DFT results

crystal	space group	case	method	remark	surface energy per unit area [J/m2]
HgSn3SbAs(010) slab	P2_1/m, #11	4.1 Å slab	HSE06	doubtful: it includes the strain energy of another functional's geometry	0.24
Fe3Sn(10-10) slab	P6_3/mmc, #194	4.6 Å slab	HSE06	doubtful: it includes the strain energy of another functional's geometry	1.01
MgTi2C(11-20) slab	R3m, #160	7.7 Å slab	LDA	doubtful: it includes the strain energy of another functional's geometry	2.30
Y3Pd2Sn3	P-62m	(10-10) surface, 13.1 Å film	vdW-DF2	doubtful: it includes the strain energy of another functional's geometry	0.92
Mg2ZrIr3	Cmmm	(010) surface, 20.1 Å film	r²SCAN+SOC	-	2.27
NaO2Cl(100) slab	C2/c, #15	8.7 Å slab	r²SCAN+rVV10	-	0.35
BaMgZnGa2(100) slab	I-4m2, #119	4.5 Å slab	PET-MAD-S 1.6 (machine-learned potential)	-	0.76
ScAu5(10-10) slab	P-62m, #189	8.6 Å slab	SG4	doubtful: it includes the strain energy of another functional's geometry	1.20
BaCu2Si(11-20) slab	P6_3/mmc, #194	10.3 Å slab	r²SCAN+SOC	doubtful: it includes the strain energy of another functional's geometry	0.84
TiBi2(010) slab	Fddd, #70	7.6 Å slab	r²SCAN+D3(BJ)-ATM	-	0.95
YScRuAg(110) slab	P4mm, #99	4.7 Å slab	PBEsol	-	1.30
Pd2Au5Ag2(100) slab	C2/m, #12	8.5 Å slab	PET-OMAD-S (machine-learned potential)	-	1.45